Relaxed structures from a DFT study of P substituting for Al at the coincidence interface of NiAl(110) with N-terminated wurtzite AlN(000-1)

They can include metastable forms and reference structures, such as a clean host or a free molecule. Learned potentials proposed many of the starting structures, and made any amorphous part.

A slab (Al97N44Ni54P, net moment 6.8 μB), relaxed in r2SCAN with the first 38 atoms held:
196
Lattice="0 8.0993 0 -11.4542 0 0 0 0 35.66" pbc="T T F"
N -9.78 0.406 13.835
N -4.585 1.871 13.835
N -7.696 2.583 13.781
N -10.831 3.317 13.76
N -2.509 4.079 13.802
N -5.62 4.825 13.829
N -8.712 5.543 13.826
N -0.382 6.274 13.809
N -3.549 7.023 13.772
N -6.683 7.758 13.758
N -1.451 1.138 13.863
Al -2.155 5.847 14.304
Al -3.206 0.655 14.429
Al -6.334 1.389 14.372
Al -9.443 2.183 14.405
Al -10.458 5.036 14.375
Al -5.301 6.611 14.374
Al -1.115 2.923 14.454
Al -4.247 3.633 14.496
Al -7.349 4.309 14.469
Al -8.4 7.311 14.474
Al -0.059 8.02 14.504
Ni -9.267 3.592 16.743
Ni -6.362 7.704 16.664
Ni -3.523 7.71 16.779
Al -7.821 1.606 16.923
Al -4.938 1.633 16.898
Al -2.098 1.623 16.938
Ni -6.432 3.643 16.889
Ni -0.684 3.629 16.87
Ni -3.584 3.658 16.941
Ni -9.199 7.661 16.92
Al -10.706 1.596 16.952
Al -10.674 5.668 17.004
Al -7.819 5.661 16.959
Al -4.978 5.652 16.973
Al -2.094 5.662 17.019
Ni -0.631 7.693 16.954
N -6.326 1.444 6.546
N -4.243 3.665 6.541
N -10.491 5.133 6.516
N -0.078 8.073 6.501
N -3.202 0.723 6.624
N -9.449 2.194 6.629
N -1.124 2.918 6.631
N -7.366 4.394 6.619
N -2.156 5.873 6.639
N -5.283 6.605 6.553
N -8.406 7.347 6.626
Al -9.849 0.407 6.948
Al -1.403 1.105 6.947
Al -4.621 1.936 6.921
Al -5.57 4.859 6.919
Al -0.35 6.331 6.904
Al -6.606 7.797 6.928
Al -7.655 2.588 6.962
Al -10.818 3.434 6.965
Al -2.547 4.088 6.974
Al -8.8 5.559 6.953
Al -3.588 7.039 6.976
N -9.772 0.4 8.892
N -1.465 1.147 8.892
N -4.56 1.859 8.894
N -7.714 2.622 8.901
N -10.828 3.327 8.91
N -2.482 4.087 8.912
N -5.63 4.804 8.892
N -8.729 5.556 8.896
N -0.418 6.29 8.902
N -3.518 7.028 8.92
N -6.675 7.759 8.903
Al -3.197 0.696 9.441
Al -6.317 1.422 9.38
Al -9.447 2.153 9.433
Al -1.122 2.892 9.439
Al -4.247 3.627 9.395
Al -7.361 4.376 9.434
Al -10.489 5.109 9.389
Al -2.142 5.844 9.442
Al -5.292 6.57 9.38
Al -8.406 7.315 9.431
Al -0.08 8.052 9.394
N -6.322 1.446 11.326
N -9.449 2.172 11.346
N -4.25 3.654 11.337
N -10.48 5.123 11.338
N -5.29 6.594 11.326
N -8.425 7.333 11.349
N -0.082 8.081 11.344
N -3.198 0.718 11.366
N -1.13 2.911 11.353
N -7.366 4.388 11.355
N -2.156 5.861 11.37
Al -6.671 7.783 11.837
Al -9.792 0.419 11.903
Al -1.453 1.159 11.92
Al -4.584 1.901 11.886
Al -7.701 2.623 11.862
Al -10.831 3.359 11.855
Al -2.51 4.093 11.883
Al -5.62 4.838 11.889
Al -8.735 5.574 11.894
Al -0.396 6.315 11.871
Al -3.549 7.052 11.851
Ni -9.239 1.585 18.949
Al -10.67 3.627 18.892
Al -7.839 3.626 18.889
Al -4.98 3.639 18.932
Al -2.098 3.639 18.925
Al -10.668 7.684 18.942
Al -7.789 7.687 18.894
Al -4.976 7.698 18.856
Al -2.122 7.695 18.912
Ni -6.389 1.628 18.952
Ni -3.55 1.631 18.981
Ni -0.671 1.608 18.975
Ni -6.403 5.648 19
Ni -9.222 5.661 18.992
Ni -3.56 5.67 18.973
Ni -0.652 5.665 18.973
Ni -9.246 3.634 20.926
Ni -0.658 3.637 20.931
Ni -6.388 7.69 20.932
Ni -3.545 7.692 20.937
Al -10.677 1.611 20.966
Al -7.823 1.608 20.967
Al -4.971 1.613 20.973
Al -2.1 1.614 20.974
Ni -6.404 3.636 20.969
Ni -3.536 3.64 20.97
Al -10.68 5.66 20.979
Al -7.823 5.663 20.995
Al -4.966 5.667 20.983
Al -2.098 5.665 20.977
Ni -9.237 7.683 20.978
Ni -0.668 7.687 20.962
Ni -9.255 1.599 22.995
Ni -6.4 1.621 22.989
Ni -3.538 1.62 22.988
Ni -0.649 1.605 22.985
Al -10.677 3.636 22.972
Al -7.839 3.633 22.983
Al -4.972 3.638 22.99
Al -2.077 3.642 22.978
Ni -6.393 5.649 23.002
Ni -9.258 5.673 23.016
Ni -3.537 5.658 22.99
Ni -0.651 5.675 23.003
Al -10.679 7.69 22.989
Al -7.81 7.69 23.005
Al -4.975 7.689 22.99
Al -2.108 7.687 22.986
Al -7.839 1.607 25.032
Al -4.988 1.618 25.014
Al -2.101 1.61 24.964
Al -10.666 1.656 25.047
Ni -6.434 3.642 25.021
Ni -3.528 3.646 24.983
Ni -0.643 3.647 24.996
Ni -9.232 3.651 24.996
Al -7.818 5.674 25.015
Al -4.977 5.669 25.019
Al -2.095 5.676 24.991
Ni -9.267 7.684 25.031
Ni -3.57 7.69 25.028
Ni -0.623 7.693 25.003
Al -10.674 5.624 25.054
Ni -6.401 7.696 25.066
Ni -6.409 1.648 27.036
Ni -3.522 1.594 26.965
Ni -0.713 1.613 26.956
Al -4.933 3.649 26.968
Al -2.075 3.654 26.971
Ni -9.203 5.695 27.017
Ni -6.447 5.654 27.038
Ni -3.528 5.687 27
Ni -0.653 5.679 27
Al -2.084 7.682 26.977
Ni -9.306 1.574 27.073
Ni -10.601 3.642 27.066
Al -7.92 3.557 27.111
Al -10.647 7.682 27.09
Al -7.835 7.73 27.116
Al -5.033 7.69 27.138
P -10.871 1.632 28.774
Ni -0.727 3.536 28.861
Ni -3.477 3.642 28.902
Ni -6.199 3.701 28.88
Ni -3.448 7.674 28.911
Ni -0.714 7.735 28.89
Al -4.911 1.625 29.03
Al -7.899 5.392 29.048
Al -10.675 5.5 28.952
Al -2.133 1.6 29.126
Al -2.041 5.65 29.136
Al -4.891 5.674 29.097

A slab (Al97N44Ni54P, net moment 6.8 μB), relaxed in r2SCAN with the first 38 atoms held:
196
Lattice="0 8.0993 0 -11.4542 0 0 0 0 35.66" pbc="T T F"
N -9.78 0.406 13.835
N -4.585 1.871 13.835
N -7.696 2.583 13.781
N -10.831 3.317 13.76
N -2.509 4.079 13.802
N -5.62 4.825 13.829
N -8.712 5.543 13.826
N -0.382 6.274 13.809
N -3.549 7.023 13.772
N -6.683 7.758 13.758
N -1.451 1.138 13.863
Al -2.155 5.847 14.304
Al -3.206 0.655 14.429
Al -6.334 1.389 14.372
Al -9.443 2.183 14.405
Al -10.458 5.036 14.375
Al -5.301 6.611 14.374
Al -1.115 2.923 14.454
Al -4.247 3.633 14.496
Al -7.349 4.309 14.469
Al -8.4 7.311 14.474
Al -0.059 8.02 14.504
Ni -9.267 3.592 16.743
Ni -6.362 7.704 16.664
Ni -3.523 7.71 16.779
Al -7.821 1.606 16.923
Al -4.938 1.633 16.898
Al -2.098 1.623 16.938
Ni -6.432 3.643 16.889
Ni -0.684 3.629 16.87
Ni -3.584 3.658 16.941
Ni -9.199 7.661 16.92
Al -10.706 1.596 16.952
Al -10.674 5.668 17.004
Al -7.819 5.661 16.959
Al -4.978 5.652 16.973
Al -2.094 5.662 17.019
Ni -0.631 7.693 16.954
N -6.326 1.444 6.546
N -4.243 3.665 6.54
N -10.492 5.133 6.515
N -0.078 8.073 6.5
N -3.202 0.723 6.625
N -9.449 2.193 6.63
N -1.124 2.918 6.631
N -7.367 4.394 6.619
N -2.156 5.873 6.64
N -5.283 6.605 6.553
N -8.406 7.347 6.626
Al -9.85 0.406 6.948
Al -1.402 1.105 6.947
Al -4.622 1.937 6.921
Al -5.57 4.858 6.919
Al -0.35 6.331 6.904
Al -6.605 7.797 6.928
Al -7.655 2.588 6.962
Al -10.818 3.434 6.965
Al -2.547 4.087 6.973
Al -8.801 5.558 6.952
Al -3.589 7.039 6.977
N -9.772 0.4 8.892
N -1.465 1.147 8.892
N -4.56 1.859 8.895
N -7.714 2.622 8.901
N -10.828 3.327 8.91
N -2.482 4.088 8.911
N -5.63 4.804 8.892
N -8.729 5.556 8.896
N -0.418 6.29 8.902
N -3.517 7.028 8.921
N -6.675 7.759 8.903
Al -3.197 0.696 9.441
Al -6.317 1.422 9.38
Al -9.447 2.153 9.433
Al -1.122 2.893 9.439
Al -4.247 3.627 9.395
Al -7.361 4.376 9.434
Al -10.489 5.109 9.389
Al -2.142 5.844 9.442
Al -5.292 6.57 9.38
Al -8.406 7.314 9.431
Al -0.08 8.052 9.394
N -6.322 1.446 11.326
N -9.449 2.172 11.346
N -4.25 3.654 11.337
N -10.48 5.123 11.338
N -5.29 6.594 11.326
N -8.425 7.333 11.349
N -0.082 8.081 11.344
N -3.198 0.718 11.366
N -1.13 2.911 11.352
N -7.366 4.388 11.355
N -2.156 5.861 11.37
Al -6.671 7.783 11.837
Al -9.792 0.419 11.903
Al -1.453 1.159 11.92
Al -4.584 1.901 11.886
Al -7.701 2.623 11.862
Al -10.831 3.36 11.855
Al -2.51 4.093 11.882
Al -5.62 4.838 11.889
Al -8.735 5.574 11.894
Al -0.396 6.315 11.871
Al -3.549 7.051 11.851
Ni -9.24 1.586 18.947
Ni -6.389 1.63 18.948
Al -10.669 3.628 18.892
Al -7.842 3.628 18.89
Al -4.981 3.641 18.931
Al -2.097 3.642 18.924
Al -10.669 7.684 18.942
Al -7.791 7.687 18.894
Al -4.976 7.698 18.856
Al -2.12 7.695 18.912
Ni -3.549 1.633 18.975
Ni -0.671 1.609 18.973
Ni -9.223 5.662 18.996
Ni -6.404 5.65 19.004
Ni -3.561 5.671 18.975
Ni -0.65 5.666 18.977
Ni -9.248 3.633 20.93
Ni -0.656 3.639 20.931
Ni -6.39 7.69 20.932
Ni -3.544 7.692 20.935
Al -10.68 1.613 20.962
Al -7.825 1.609 20.961
Al -4.97 1.613 20.964
Al -2.098 1.614 20.969
Ni -6.409 3.637 20.97
Ni -3.533 3.643 20.964
Al -10.68 5.66 20.986
Al -7.827 5.664 21.002
Al -4.966 5.667 20.987
Al -2.096 5.667 20.981
Ni -9.243 7.687 20.98
Ni -0.666 7.689 20.966
Ni -9.255 1.595 22.983
Ni -6.399 1.617 22.969
Ni -3.535 1.615 22.967
Ni -0.655 1.6 22.98
Al -10.679 3.635 22.977
Al -7.846 3.633 22.989
Al -4.972 3.634 22.984
Al -2.071 3.64 22.978
Ni -6.398 5.642 23.007
Ni -3.53 5.649 22.999
Ni -9.267 5.671 23.035
Ni -0.647 5.67 23.014
Al -10.684 7.683 22.999
Al -7.812 7.684 23.002
Al -4.97 7.686 22.984
Al -2.108 7.682 22.991
Al -10.681 1.638 25.01
Al -7.805 1.606 25.009
Al -4.98 1.626 24.997
Al -2.117 1.609 24.96
Ni -9.245 3.629 25.019
Ni -6.436 3.645 25.016
Ni -3.523 3.646 24.963
Ni -0.628 3.635 25.02
Al -7.818 5.673 25.027
Al -4.981 5.676 25.013
Al -2.093 5.681 25.003
Ni -9.26 7.684 25.038
Ni -6.393 7.702 25.041
Ni -3.571 7.695 25.031
Ni -0.634 7.685 25.026
Al -10.677 5.626 25.09
Ni -9.277 1.582 26.933
Ni -0.709 1.632 26.917
Al -4.932 3.69 26.923
Ni -3.541 1.632 27
Al -2.086 3.677 26.952
Ni -9.17 5.704 27.036
Ni -3.55 5.729 27.009
Ni -0.687 5.707 27.042
Al -2.106 7.716 27.001
Ni -6.367 1.662 27.072
Al -7.929 3.548 27.126
Ni -10.616 3.668 27.107
Ni -6.448 5.66 27.077
Al -10.639 7.694 27.125
Al -7.831 7.738 27.107
Al -5.043 7.705 27.102
Al -10.771 1.852 28.823
P -4.852 1.719 28.888
Ni -6.145 3.625 28.883
Ni -3.517 3.621 28.881
Ni -0.848 3.713 28.89
Ni -0.752 7.74 28.906
Ni -3.543 7.807 28.931
Al -10.665 5.515 28.976
Al -2.079 1.656 29.139
Al -7.891 5.355 29.078
Al -4.914 5.675 29.072
Al -2.145 5.742 29.156

A slab (Al97N44Ni54P, net moment 6.8 μB), relaxed in r2SCAN with the first 38 atoms held:
196
Lattice="0 8.0993 0 -11.4542 0 0 0 0 35.66" pbc="T T F"
N -9.78 0.406 13.835
N -4.585 1.871 13.835
N -7.696 2.583 13.781
N -10.831 3.317 13.76
N -2.509 4.079 13.802
N -5.62 4.825 13.829
N -8.712 5.543 13.826
N -0.382 6.274 13.809
N -3.549 7.023 13.772
N -6.683 7.758 13.758
N -1.451 1.138 13.863
Al -2.155 5.847 14.304
Al -3.206 0.655 14.429
Al -6.334 1.389 14.372
Al -9.443 2.183 14.405
Al -10.458 5.036 14.375
Al -5.301 6.611 14.374
Al -1.115 2.923 14.454
Al -4.247 3.633 14.496
Al -7.349 4.309 14.469
Al -8.4 7.311 14.474
Al -0.059 8.02 14.504
Ni -9.267 3.592 16.743
Ni -6.362 7.704 16.664
Ni -3.523 7.71 16.779
Al -7.821 1.606 16.923
Al -4.938 1.633 16.898
Al -2.098 1.623 16.938
Ni -6.432 3.643 16.889
Ni -0.684 3.629 16.87
Ni -3.584 3.658 16.941
Ni -9.199 7.661 16.92
Al -10.706 1.596 16.952
Al -10.674 5.668 17.004
Al -7.819 5.661 16.959
Al -4.978 5.652 16.973
Al -2.094 5.662 17.019
Ni -0.631 7.693 16.954
N -6.326 1.444 6.545
N -4.243 3.665 6.54
N -10.492 5.133 6.516
N -0.078 8.073 6.5
N -3.202 0.723 6.624
N -9.449 2.194 6.63
N -1.124 2.918 6.631
N -7.367 4.394 6.618
N -2.156 5.873 6.64
N -5.283 6.605 6.553
N -8.406 7.347 6.626
Al -9.85 0.406 6.949
Al -1.402 1.105 6.947
Al -4.622 1.936 6.921
Al -5.57 4.858 6.919
Al -0.351 6.332 6.904
Al -6.605 7.797 6.928
Al -7.655 2.588 6.962
Al -10.818 3.434 6.965
Al -2.547 4.087 6.974
Al -8.801 5.558 6.953
Al -3.589 7.039 6.977
N -9.772 0.4 8.893
N -1.465 1.147 8.892
N -4.56 1.859 8.895
N -7.714 2.622 8.901
N -10.828 3.327 8.91
N -2.482 4.088 8.911
N -5.63 4.804 8.892
N -8.729 5.556 8.896
N -0.418 6.29 8.902
N -3.518 7.028 8.921
N -6.676 7.759 8.904
Al -3.197 0.696 9.441
Al -6.317 1.422 9.38
Al -9.447 2.153 9.433
Al -1.122 2.893 9.439
Al -4.247 3.627 9.395
Al -7.361 4.376 9.434
Al -10.489 5.109 9.389
Al -2.142 5.844 9.442
Al -5.292 6.57 9.381
Al -8.406 7.315 9.431
Al -0.08 8.052 9.394
N -6.322 1.446 11.326
N -9.449 2.172 11.346
N -4.25 3.654 11.337
N -10.48 5.123 11.338
N -5.29 6.594 11.326
N -8.425 7.333 11.349
N -0.082 8.081 11.344
N -3.198 0.718 11.366
N -1.13 2.911 11.353
N -7.366 4.388 11.355
N -2.156 5.861 11.37
Al -6.671 7.783 11.837
Al -9.792 0.419 11.903
Al -1.453 1.159 11.92
Al -4.584 1.901 11.886
Al -7.701 2.623 11.862
Al -10.831 3.36 11.855
Al -2.51 4.093 11.882
Al -5.62 4.839 11.889
Al -8.735 5.574 11.894
Al -0.396 6.316 11.872
Al -3.549 7.051 11.851
Ni -9.239 1.586 18.945
Ni -6.389 1.629 18.946
Al -10.668 3.629 18.89
Al -7.84 3.628 18.89
Al -4.982 3.641 18.931
Al -2.098 3.642 18.924
Al -10.668 7.684 18.943
Al -7.79 7.686 18.893
Al -4.977 7.697 18.855
Al -2.12 7.694 18.913
Ni -3.549 1.631 18.974
Ni -0.671 1.61 18.972
Ni -6.404 5.65 19.006
Ni -9.222 5.663 18.997
Ni -3.56 5.67 18.977
Ni -0.65 5.667 18.977
Ni -9.245 3.633 20.926
Ni -0.654 3.635 20.925
Ni -6.392 7.685 20.932
Ni -3.547 7.688 20.932
Al -10.677 1.611 20.958
Al -7.823 1.608 20.963
Al -4.97 1.611 20.961
Al -2.102 1.612 20.967
Ni -6.406 3.637 20.971
Ni -3.539 3.642 20.967
Al -10.679 5.66 20.989
Al -7.829 5.661 21.006
Al -4.967 5.665 20.992
Al -2.095 5.666 20.981
Ni -9.238 7.688 20.981
Ni -0.665 7.692 20.97
Ni -9.259 1.589 22.983
Ni -6.389 1.614 22.965
Ni -3.546 1.613 22.97
Ni -0.649 1.594 22.971
Al -10.673 3.631 22.967
Al -7.842 3.63 22.987
Al -4.972 3.636 22.995
Al -2.083 3.635 22.962
Ni -6.403 5.641 23.017
Ni -9.267 5.667 23.046
Ni -3.53 5.652 23.001
Ni -0.645 5.663 23.02
Al -10.679 7.679 23
Al -7.813 7.68 23.008
Al -4.976 7.681 22.984
Al -2.104 7.681 22.988
Al -2.114 1.604 24.945
Ni -0.662 3.608 24.947
Al -10.694 1.641 25.04
Al -7.799 1.602 24.968
Al -4.975 1.626 25.014
Ni -9.235 3.616 25.008
Ni -6.436 3.654 25.034
Ni -3.512 3.65 24.981
Al -7.832 5.67 25.04
Al -4.973 5.67 25.023
Al -2.073 5.685 25.01
Ni -3.576 7.692 25.009
Ni -0.612 7.693 25.019
Al -10.687 5.61 25.105
Ni -9.272 7.685 25.054
Ni -6.391 7.688 25.062
Ni -9.206 1.58 26.905
Al -2.034 3.742 26.929
Al -2.103 7.682 26.928
Ni -3.475 1.641 26.998
Ni -6.427 1.685 27.012
Ni -0.78 1.658 26.96
Ni -10.673 3.653 27.005
Al -4.928 3.673 26.963
Ni -6.435 5.678 27.05
Ni -3.53 5.712 27.015
Ni -9.207 5.748 27.058
Ni -0.6 5.77 27.14
Al -7.814 7.741 27.128
Al -5.022 7.727 27.129
Al -7.953 3.588 27.156
Al -10.644 7.737 27.192
Al -10.629 1.945 28.738
Ni -3.463 3.645 28.9
Ni -6.173 3.753 28.885
Ni -3.448 7.817 28.926
Ni -0.907 8.041 28.895
Al -4.987 1.658 29.015
P -2.281 1.687 29.021
Ni -0.938 3.529 28.97
Al -10.562 5.114 28.97
Al -7.858 5.446 29.074
Al -4.87 5.734 29.101
Al -2.062 5.753 29.123
